Calculated properties

At the r²SCAN level, an In atom (bonded to 5 O and 1 H; to 6 O without the defect; 2.25 Å from the defect) at an O vacancy holding two H (charge 0; as two H on metals; the missing O was bonded to 2 In and 1 Ga; nearest metals Ga at 1.8 Å, In at 2.3 Å, In at 2.4 Å, Ga at 3.2 Å and Ga at 3.4 Å) in amorphous InGaZnO4 of low density (5.24 g/cm³) (remark: such values missed their lab check, which had only other elements; a learned potential made the glass) shows a ¹¹⁵In NQCC (C_Q) of -129 MHz and an asymmetry parameter η of the electric field gradient tensor of 0.61.